DFT results

Compound  Space group  Method  Remark  Enthalpy of mixing ΔH_mix from the P6/mmm end members HfB2 and TaB2 [meV/atom]
TaHfB4  No. 71  PBE  doubtful: it includes the strain energy of another functional's geometry  -7.604